At the PBE level, NaB2F7 (space group P21) shows an incompressibility of 10 GPa.